Calculations on an ordered monolayer of the phosphonic acid C11H26NO3P (R-PO(OH)2 → RPO3H* + ½ H2, R = 11-aminoundecyl) on bare Cu(111) substrate (5.21 molecules/nm², 2 per cell) with optB88-vdW on rev-vdW-DF2 geometries (remark: not checked against measurements) yield a reaction energy per molecule (from the uncoated surface and the gas, negative if favourable) of -2.79 eV.
With optB88-vdW on rev-vdW-DF2 geometries, we obtain for an ordered monolayer of the alkyne C20H38 (R-C≡CH → RCC* + ½ H2, R = octadecyl) on bare Ru(0001) substrate (3.97 molecules/nm², 1 per cell) (remark: not checked against measurements) a reaction energy per molecule (from the uncoated surface and the gas, negative if favourable) of -4.49 eV.
With rev-vdW-DF2, we obtain for an ordered monolayer of the alcohol C10H5F17O (R-OH → RO* + H*, R = 1H,1H,2H,2H-perfluorodecyl, H* on a surface anion) on clean (0001) facet of α-phase Al<sub>2</sub>O<sub>3</sub> (2.04 molecules/nm², 2 per cell) (remark: not checked against measurements; a surface atom has sunk, which raises the work function, and another form may be as low) a reaction energy per molecule (from the uncoated surface and the gas, negative if favourable) of -2.89 eV and a reaction energy per area (from the uncoated surface and the gas, negative if favourable) of -5.9 eV/nm².
Calculations on an ordered monolayer of the phosphonic acid C11H23O3P (R-PO(OH)2 → RPO3H* + ½ H2, R = undec-10-enyl) on bare Mo(110) substrate (3.58 molecules/nm², 1 per cell) with rev-vdW-DF2 (remark: not checked against measurements) yield a reaction energy per molecule (from the uncoated surface and the gas, negative if favourable) of -3.48 eV, a reaction energy per area (from the uncoated surface and the gas, negative if favourable) of -12.4 eV/nm² and a work function of the uncoated surface of 4.86 eV.
With rev-vdW-DF2, we obtain for an ordered monolayer of the carboxylic acid C3H6O2 (R-COOH → RCOO* + H*, R = ethyl, H* on a surface anion) on pristine m-HfO<sub>2</sub>(001) (3.79 molecules/nm², 1 per cell) (remark: not checked against measurements; includes a rearrangement of the surface) a reaction energy per molecule (from the uncoated surface and the gas, negative if favourable) of -2.48 eV and a reaction energy per area (from the uncoated surface and the gas, negative if favourable) of -9.4 eV/nm².